{"compound": "RuCu3Zn4", "space_group": "P4/mmm", "system": "Ag substituting for Zn, 1 in 16", "method": "r2SCAN meta-GGA", "lattice constant a [Å]": 3.927, "lattice constant c [Å]": 6.651, "mean distance from the doped site to its 12 nearest neighbours [Å]": 2.686, "change in volume per atom [%]": 1.021}
{"compound": "W3TaS8", "space_group": "Imm2, No. 44", "system": "neutral V_W (site 1 of 2), vs. pure elements, 24 atoms/cell", "method": "HSE06+D3(BJ)", "remark": "doubtful: it includes the strain energy of another functional's geometry", "formation energy [eV]": 6.95}
{"compound": "TiTa6W5", "space_group": "Immm", "method": "rev-vdW-DF2", "density of states within about 0.4 eV of the Fermi level [states/eV per atom]": 0.915}
{"compound": "Al2PtBa2", "space_group": "R-3m, No. 166", "system": "(11-20) surface, 4.3 Å thick layer", "method": "DFT (PBEsol)", "work function [eV]": 2.50}
{"compound": "Y6CaSe8", "space_group": "Fm-3m, No. 225", "system": "neutral V_Se (6-fold site), vs. pure elements, 60 atoms/cell", "method": "AM05", "remark": "doubtful: it includes the strain energy of another functional's geometry", "formation energy [eV]": 3.78}
{"compound": "BaO3", "space_group": "Aea2, No. 41", "method": "r2SCAN meta-GGA", "formation energy [eV per atom]": -1.47}
{"compound": "Sn2InZr", "space_group": "P4/mmm, No. 123", "method": "mBEEF", "theoretical band gap [eV]": 0.00}
{"compound": "ZnSn2O3", "space_group": "Pmmn, No. 59", "system": "two-dimensional structure, 2-layer-thick film", "method": "HSE06+D3", "ionization energy [eV]": 4.83}